First-principles data

Cu substituting for Si at the (011) twin boundary in MnP-type NiSi (most stable site, one solute atom per 0.66 nm²) was studied in r²SCAN, where its shortest Cu-Ni distance from the solute equals 2.33 Å, its shortest Cu-Si distance from the solute equals 2.49 Å, its Bader charge of the Cu solute equals 0.04 e and its Voronoi volume of the Cu solute equals 13.0 Å³.
Within r²SCAN, Cu-for-Ni substitution at the coincidence-site-lattice interface of NiAl(110) with O-terminated α-quartz SiO2(0001) (most energetically favourable site, 1 impurity atom per 1.74 nm², cell matching 15:8, misorientation 30°, strain on SiO2 2.9%/0.8%) (remark: an idealized interface, with no sites tried inside the SiO2; the partner has distorted) is found to have a shortest Cu-Ni distance from the solute of 2.40 Å, a shortest Cu-Al distance from the solute of 2.61 Å, a shortest Cu-O distance from the solute of 3.31 Å, a Bader charge of the Cu solute of -0.31 e and a Voronoi volume of the Cu solute of 15.6 Å³.